Computed values

## cubic Sr3SbBr3 (space group #221)
r2SCAN+rVV10 results
largest eigenvalue of κ_lat (r2SCAN, phonon BTE, T = 300 K): 1.99 W m-1 K-1

## orthorhombic YCuS2 (space group #62)
DFT (r2SCAN) results
largest eigenvalue of κ_lat (r2SCAN, phonon BTE, T = 300 K): 2.03 W m-1 K-1